{"formula": "amorphous InGaZnO4 of low density (4.75 g/cm³)", "case": "O atom (bonded to 1 In and 2 Zn; 2.72 Å from the defect) at an O vacancy holding one H (charge +1; as H on metal; the missing O was bonded to 2 Ga and 1 Zn; nearest metals Zn at 2.0 Å, Ga at 2.5 Å, Ga at 3.3 Å, In at 3.6 Å and In at 3.7 Å)", "xc": "r²SCAN", "remark": "such values missed their lab check; a learned potential made the glass; includes a lasting rearrangement of the glass", "¹⁷O C_Q [MHz]": 5.48, "quadrupole asymmetry parameter η": 0.04}